1. hcp Co: OFR2 longitudinal sound velocity 6.47 km s⁻¹, shear-wave speed 3.45 km s⁻¹, Debye temperature 523 K; vs experiment: longitudinal speed of sound = 5.88 km/s (293 K), transverse speed of sound = 3.1 km/s (293 K), Debye temperature = 440 K (calorimetric, fit at T near theta/2)